Formula; System; Functional; Remark; Result
molecular O2 at an interstitial site in a-InGaZnO4 with a reduced density of 4.75 g/cm³; site beside a cavity, triplet O2 when q = 0, no metal–O bond at either end, n-type limit with EF at the CBM, vs. O2 gas; DD-PBE0; "a learned potential made the glass; not checked against measurements, and a related check on crystals missed; without dispersion; one site in one model"; "formation energy (charge 0) -0.02 eV; formation energy (charge -1) -0.65 eV; formation energy (charge -2) -1.06 eV"
Al(CH3)F adsorbed on the Rh(211) surface; -; rev-vdW-DF2; "this method missed its lab check; some starts fell apart, so it may be short-lived"; formation energy (against Al(s), CH4(g), HF(g) and H2(g)) -2.78 eV
CH3C(CH)O adsorbed on the Ru(0001) surface; -; rev-vdW-DF2; this method missed its lab check; formation energy (against CH4(g), H2O(g) and H2(g)) 2.05 eV
Mo(N(CH3)2) adsorbed on Mo/Si-terminated tetragonal MoSi2(110); -; rev-vdW-DF2; this method missed its lab check; formation energy (against Mo(s), CH4(g), NH3(g) and H2(g)) 2.36 eV
surface-bound CH3CO on aluminum-terminated RuAl(100); -; RPBE//rev-vdW-DF2; the same calculation in rev-vdW-DF2 missed its lab check; formation energy (against CH4(g), H2O(g) and H2(g)) 2.10 eV
C_i near the SiO2/4H-SiC(11-20) interface; 0.9 Å into the amorphous SiO2 from interface 1, bonded to 1 C + 2 Si at charge +2, bonded to 1 C + 2 Si at charge -2, Fermi level at the VBM of 4H-SiC, against graphite; HSE06; "one site in one model; includes a wider rearrangement of the stack; the defect moves or rebonds away from this site; not converged with the cell's size; not checked against measurements"; formation energy (charge -2) 9.51 eV
interstitial F in amorphous In-Zn-O with an In/Zn atomic ratio of 1/1; site occupied as fluoride at defect charge -1, F bound 2.02 Å from In and 2.05 Å from Zn, electron chemical potential at the CBM, ½F2 reference state; HSE06; "a learned potential made the glass; not checked against measurements; one site in one model"; formation energy (charge -1) -2.29 eV
surface-bound SiN(CH3)2 on silicon-terminated TaSi2(10-12); -; rev-vdW-DF2; this method missed its lab check; formation energy (against CH4(g), NH3(g), SiH4(g) and H2(g)) 0.47 eV
O interstitial in amorphous In-Ga-Zn-O (In:Ga:Zn = 2:3:1); at a site where it rests at charge 0 as a peroxide ion, with O bonded to Ga at 1.95 Å, In at 2.11 Å, and O bonded to Ga at 2.09 Å, In at 2.17 Å, In at 2.27 Å, Fermi level at the conduction band minimum, against ½O2; HSE06 (relaxed in HSE06); "a learned potential made the glass; not checked against measurements, and a related check on crystals missed; one site in one model"; "formation energy (charge 0) 0.90 eV; formation energy (charge -2) -1.50 eV"
IrH adsorbed on the Al/Ir-terminated IrAl(110) surface; -; optB88-vdW//rev-vdW-DF2; the same calculation in rev-vdW-DF2 missed its lab check; formation energy (against Ir(s) and H2(g)) 1.07 eV
SiSiSi adsorbed on the Ir(211) surface; -; RPBE//rev-vdW-DF2; "the same calculation in rev-vdW-DF2 missed its lab check; an adsorbate's atoms are at most weakly bonded to each other"; formation energy (against SiH4(g) and H2(g)) -5.40 eV
one F atom replacing one O atom in a-Ga2O3; at an O site with original Ga–O bond lengths of 1.79, 1.86 and 1.98 Å, EF at the CBM, referenced to ½F2 and ½O2; DD-PBE0; "a learned potential made the glass; not checked against measurements; one site in one model; the ion has left its site, so it's more like an interstitial near a neutral vacancy"; formation energy (charge -1) 0.04 eV